First-principles data

- tetragonal Al2GaV5 (100) surface in I4/mmm, No. 139, 7.3 Å film: BEEF-vdW E_vac − E_F 4.60 eV
- hexagonal ScPo (scandium polonide) in P63/mmc, No. 194, (11-20)-oriented surface, 6.0 Å film: r²SCAN E_vac − E_F 3.35 eV